Computed values

- Bi6Sb4SeS (space group C2/m, No. 12): PBEsol+D3 (remark: doubtful: it includes the strain energy of another functional's geometry) energy of mixing from Bi3Sb2Se and Bi3Sb2S in the Immm structure 0.632 meV/atom